r²SCAN+rVV10 run on CdHgTe2 (space group No. 122) finished: rms displacement of Hg along c at 298 K = 0.193 Å, Hg RMS displacement ⊥ c at 298 K = 0.202 Å, rms displacement of Cd along c at 298 K = 0.168 Å, Cd RMS displacement ⊥ c at 298 K = 0.166 Å, rms displacement of Te along c at 298 K = 0.146 Å, Te RMS displacement ⊥ c at 298 K = 0.146 Å
r2SCAN run on Ba2Cu2F12Ga (space group No. 2) finished: Ba rms displacement from equilibrium along a, ⟨u_a²⟩^(1/2), at 298 K = 0.111 Å, root mean square displacement (RMSD) of Ba along the crystallographic b axis at 298 K = 0.092 Å, rms displacement of Ba along c at 298 K = 0.100 Å, Cu rms displacement from equilibrium along a, ⟨u_a²⟩^(1/2), at 298 K = 0.089 Å, root mean square displacement (RMSD) of Cu along the crystallographic b axis at 298 K = 0.082 Å, rms displacement of Cu along c at 298 K = 0.082 Å
r2SCAN run on AlB12C2 (space group No. 8) finished: C rms displacement from equilibrium along a, ⟨u_a²⟩^(1/2), at 298 K = 0.061 Å, root mean square displacement (RMSD) of C along the crystallographic b axis at 298 K = 0.051 Å, rms displacement of C along c at 298 K = 0.061 Å
r²SCAN+U run on Ni2O6PdTi (space group No. 146) finished: rms displacement of Ni along c at 298 K = 0.066 Å, Ni RMS displacement ⊥ c at 298 K = 0.063 Å, rms displacement of Pd along c at 298 K = 0.049 Å, Pd RMS displacement ⊥ c at 298 K = 0.048 Å, rms displacement of Ti along c at 298 K = 0.060 Å, Ti RMS displacement ⊥ c at 298 K = 0.062 Å
r2SCAN run on SrAgO2 (space group C2/m) finished: Ag rms displacement from equilibrium along a, ⟨u_a²⟩^(1/2), at 298 K = 0.087 Å, root mean square displacement (RMSD) of Ag along the crystallographic b axis at 298 K = 0.092 Å, rms displacement of Ag along c at 298 K = 0.115 Å, Sr rms displacement from equilibrium along a, ⟨u_a²⟩^(1/2), at 298 K = 0.083 Å, root mean square displacement (RMSD) of Sr along the crystallographic b axis at 298 K = 0.098 Å, rms displacement of Sr along c at 298 K = 0.087 Å
r2SCAN run on AlGa2Pd2 (space group No. 164) finished: rms displacement of Pd along c at 298 K = 0.075 Å, Pd RMS displacement ⊥ c at 298 K = 0.079 Å, rms displacement of Ga along c at 298 K = 0.071 Å, Ga RMS displacement ⊥ c at 298 K = 0.097 Å, rms displacement of Al along c at 298 K = 0.122 Å, Al RMS displacement ⊥ c at 298 K = 0.076 Å
r²SCAN+rVV10 run on MgSrTe2 (space group No. 166) finished: rms displacement of Sr along c at 298 K = 0.114 Å, Sr RMS displacement ⊥ c at 298 K = 0.108 Å, rms displacement of Mg along c at 298 K = 0.134 Å, Mg RMS displacement ⊥ c at 298 K = 0.132 Å, rms displacement of Te along c at 298 K = 0.100 Å, Te RMS displacement ⊥ c at 298 K = 0.105 Å
r2SCAN run on Se4Ti11 (space group No. 12) finished: Ti rms displacement from equilibrium along a, ⟨u_a²⟩^(1/2), at 298 K = 0.073 Å, root mean square displacement (RMSD) of Ti along the crystallographic b axis at 298 K = 0.074 Å, rms displacement of Ti along c at 298 K = 0.073 Å, Se rms displacement from equilibrium along a, ⟨u_a²⟩^(1/2), at 298 K = 0.067 Å, root mean square displacement (RMSD) of Se along the crystallographic b axis at 298 K = 0.064 Å, rms displacement of Se along c at 298 K = 0.066 Å